Simulation summary

compound & space group & system & theory & result \\
\hline
InGaAlAs$_3$ & Cm & uniaxial strain ∥ [001]: +1%, transverse dimensions constant & LDA & computed band gap E$_g$ 0.32 eV \\
Si4GeC2Sn & Cm & - & PBEsol & mass per unit volume 4.138 g cm⁻³; average distance from each atom to its closest neighbor 1.969 angstrom; lattice constant a 11.71 angstrom; lattice constant b 7.138 angstrom; lattice constant c 8.589 angstrom; angle β between the conventional lattice vectors a and c 132.9 degrees \\
ordered CdHf$_{0.5}$Zr$_{0.5}$O$_3$ & P4/mmm & - & optB88-vdW & computed band gap E$_g$ 0.00 eV \\
ordered W$_{0.5}$Mo$_{0.5}$O$_3$ & Imma & under biaxial strain of -0.5% in the (100) plane & LDA & E$_{strained}$ − E$_{unstrained}$ 1.101 meV/atom; average in-plane stress (tensile positive) -2.663 GPa \\